First-principles data

monoclinic (NH₄)₃P₃O₆N₃H₃·H₂O (P2₁, no. 4) / r2SCAN+rVV10 shifted to the HSE06 gap / lowest photon energy with direct absorption coefficient α_dir ≥ 1 μm⁻¹ 7.84 eV / calculated absorption onset relative to the band gap 1.38 eV / lowest photon energy with direct absorption coefficient α_dir ≥ 10 μm⁻¹ 8.45 eV / direct contribution to the absorption coefficient at 589 nm 0.00 per μm / photovoltaic efficiency limit of a 0.5 μm film from direct optical transitions 0.0 %
trigonal I₇TeY₃ (P3m1, no. 156) / r2SCAN+rVV10 shifted to the HSE06 gap / lowest photon energy with direct absorption coefficient α_dir ≥ 1 μm⁻¹ 3.13 eV / calculated absorption onset relative to the band gap 0.14 eV / lowest photon energy with direct absorption coefficient α_dir ≥ 10 μm⁻¹ 3.32 eV / direct contribution to the absorption coefficient at 589 nm 0.00 per μm / photovoltaic efficiency limit of a 0.5 μm film from direct optical transitions 3.3 %
monoclinic B₅O₁₀YZn (P2₁/c, no. 14) / r2SCAN shifted to the HSE06 gap / lowest photon energy with direct absorption coefficient α_dir ≥ 1 μm⁻¹ 7.75 eV / calculated absorption onset relative to the band gap 0.48 eV / lowest photon energy with direct absorption coefficient α_dir ≥ 10 μm⁻¹ 8.20 eV / direct contribution to the absorption coefficient at 589 nm 0.00 per μm / photovoltaic efficiency limit of a 0.5 μm film from direct optical transitions 0.0 %
monoclinic Cs₂FHO (P2₁/m, no. 11) / r2SCAN shifted to the HSE06 gap / lowest photon energy with direct absorption coefficient α_dir ≥ 1 μm⁻¹ 5.70 eV / calculated absorption onset relative to the band gap 0.25 eV / lowest photon energy with direct absorption coefficient α_dir ≥ 10 μm⁻¹ 6.88 eV / direct contribution to the absorption coefficient at 589 nm 0.00 per μm / photovoltaic efficiency limit of a 0.5 μm film from direct optical transitions 0.0 %
rhombohedral O₁₂S₃ZnZr (R3c, no. 161) / r2SCAN shifted to the HSE06 gap / lowest photon energy with direct absorption coefficient α_dir ≥ 1 μm⁻¹ 5.97 eV / calculated absorption onset relative to the band gap 0.05 eV / lowest photon energy with direct absorption coefficient α_dir ≥ 10 μm⁻¹ 6.26 eV / direct contribution to the absorption coefficient at 589 nm 0.00 per μm / photovoltaic efficiency limit of a 0.5 μm film from direct optical transitions 0.0 %
monoclinic Cl₆KMn₂Na (C2/c, no. 15) / r2SCAN+U+rVV10 shifted to the HSE06 gap / lowest photon energy with direct absorption coefficient α_dir ≥ 1 μm⁻¹ 5.64 eV / calculated absorption onset relative to the band gap 0.09 eV / lowest photon energy with direct absorption coefficient α_dir ≥ 10 μm⁻¹ 6.10 eV / direct contribution to the absorption coefficient at 589 nm 0.00 per μm / photovoltaic efficiency limit of a 0.5 μm film from direct optical transitions 0.0 %
monoclinic potassium neodymium tetraphosphate (KNdP₄O₁₂) (P2₁, no. 4) / r2SCAN shifted to the HSE06 gap (remark: 4f levels left out) / lowest photon energy with direct absorption coefficient α_dir ≥ 1 μm⁻¹ 7.92 eV / calculated absorption onset relative to the band gap 0.51 eV / lowest photon energy with direct absorption coefficient α_dir ≥ 10 μm⁻¹ 8.66 eV / direct contribution to the absorption coefficient at 589 nm 0.00 per μm / photovoltaic efficiency limit of a 0.5 μm film from direct optical transitions 0.0 %
monoclinic C₁₂H₆Br₄ (C2/c, no. 15) / r2SCAN+rVV10 shifted to the HSE06 gap / lowest photon energy with direct absorption coefficient α_dir ≥ 1 μm⁻¹ 4.05 eV / calculated absorption onset relative to the band gap 0.07 eV / lowest photon energy with direct absorption coefficient α_dir ≥ 10 μm⁻¹ 4.20 eV / direct contribution to the absorption coefficient at 589 nm 0.00 per μm / photovoltaic efficiency limit of a 0.5 μm film from direct optical transitions 0.0 %
triclinic C₂₀H₁₃BrO₂S (P1̄, no. 2) / r2SCAN+rVV10 shifted to the HSE06 gap / lowest photon energy with direct absorption coefficient α_dir ≥ 1 μm⁻¹ 3.40 eV / calculated absorption onset relative to the band gap 0.05 eV / lowest photon energy with direct absorption coefficient α_dir ≥ 10 μm⁻¹ 3.40 eV / direct contribution to the absorption coefficient at 589 nm 0.00 per μm / photovoltaic efficiency limit of a 0.5 μm film from direct optical transitions 1.7 %
trigonal zirconium molybdate (ZrMo₂O₈) (P3̄m1, no. 164) / r2SCAN shifted to the HSE06 gap / lowest photon energy with direct absorption coefficient α_dir ≥ 1 μm⁻¹ 4.70 eV / calculated absorption onset relative to the band gap 0.08 eV / lowest photon energy with direct absorption coefficient α_dir ≥ 10 μm⁻¹ 5.11 eV / direct contribution to the absorption coefficient at 589 nm 0.00 per μm / photovoltaic efficiency limit of a 0.5 μm film from direct optical transitions 0.0 %
NaLi2CuH4 (I-42m) / r2SCAN shifted to the HSE06 gap / lowest photon energy with direct absorption coefficient α_dir ≥ 1 μm⁻¹ 4.37 eV / calculated absorption onset relative to the band gap 1.17 eV / lowest photon energy with direct absorption coefficient α_dir ≥ 10 μm⁻¹ 4.52 eV / direct contribution to the absorption coefficient at 589 nm 0.00 per μm / photovoltaic efficiency limit of a 0.5 μm film from direct optical transitions 0.0 %
rhombohedral BaCaO₈Se₂ (R3̄, no. 148) / r2SCAN shifted to the HSE06 gap / lowest photon energy with direct absorption coefficient α_dir ≥ 1 μm⁻¹ 6.62 eV / calculated absorption onset relative to the band gap 0.53 eV / lowest photon energy with direct absorption coefficient α_dir ≥ 10 μm⁻¹ 7.07 eV / direct contribution to the absorption coefficient at 589 nm 0.00 per μm / photovoltaic efficiency limit of a 0.5 μm film from direct optical transitions 0.0 %
Ba2YV2F11 (P32) / r2SCAN+U shifted to the HSE06 gap / lowest photon energy with direct absorption coefficient α_dir ≥ 1 μm⁻¹ 4.58 eV / calculated absorption onset relative to the band gap 0.90 eV / lowest photon energy with direct absorption coefficient α_dir ≥ 10 μm⁻¹ 9.18 eV / direct contribution to the absorption coefficient at 589 nm 0.00 per μm / photovoltaic efficiency limit of a 0.5 μm film from direct optical transitions 0.0 %
trigonal AlCs₂N₅O₁₅ (P3₁21, no. 152) / r2SCAN shifted to the HSE06 gap / lowest photon energy with direct absorption coefficient α_dir ≥ 1 μm⁻¹ 5.75 eV / calculated absorption onset relative to the band gap 0.69 eV / lowest photon energy with direct absorption coefficient α_dir ≥ 10 μm⁻¹ 6.52 eV / direct contribution to the absorption coefficient at 589 nm 0.00 per μm / photovoltaic efficiency limit of a 0.5 μm film from direct optical transitions 0.0 %
tetragonal Ba₂ClO₃Tm (P4/nmm, no. 129) / r2SCAN shifted to the HSE06 gap (remark: 4f levels left out) / lowest photon energy with direct absorption coefficient α_dir ≥ 1 μm⁻¹ 5.62 eV / calculated absorption onset relative to the band gap 0.67 eV / lowest photon energy with direct absorption coefficient α_dir ≥ 10 μm⁻¹ 6.34 eV / direct contribution to the absorption coefficient at 589 nm 0.00 per μm / photovoltaic efficiency limit of a 0.5 μm film from direct optical transitions 0.0 %
triclinic C₄H₇Al₃FN₂O₁₂P₃ (P1̄, no. 2) / r2SCAN+rVV10 shifted to the HSE06 gap / lowest photon energy with direct absorption coefficient α_dir ≥ 1 μm⁻¹ 6.26 eV / calculated absorption onset relative to the band gap 0.12 eV / lowest photon energy with direct absorption coefficient α_dir ≥ 10 μm⁻¹ 6.28 eV / direct contribution to the absorption coefficient at 589 nm 0.00 per μm / photovoltaic efficiency limit of a 0.5 μm film from direct optical transitions 0.0 %